formula; system; method; remark; reaction energy (from the separated reactants to the product) [eV]
clean monoclinic ZrO₂(001) surface; etch step SF4(g) → 2 F (each on 2 Zr) + SF2 (on 1 O), with the surface's Zr-O parted (SF4 breaking its S-F bond), simulation cell with a 1.07 nm² cross-section parallel to the surface; ωB97M-V//r²SCAN+rVV10; "not checked against measurements; the surface is metastable, as it has a lower form"; -5.33